DFT results

Calculations on CH<sub>3</sub>O adsorbed on Ir(111) with an F precoverage of 11.6 nm⁻² (1.03 nm² cell) with rev-vdW-DF2 yield a shortest O-Ir distance (adsorbate O, surface Ir) of 2.16 angstrom, an adsorbate C–H bond length of 1.10 angstrom and an adsorbate C–O bond length of 1.47 angstrom.